Simulation summary

Within DFT-r2SCAN, the Ni-decorated Σ13 [001](510) symmetrical tilt boundary in fcc copper (on Cu sites, solute coverage 3.07 atoms/nm²) (remark: the solute's site lies off the boundary plane) is found to have a nearest-neighbor Ni-Cu distance (shortest) of 2.43 Å, a nickel solute charge by Bader partitioning of -0.07 e and a normal expansion relative to the clean grain boundary of -0.04 Å.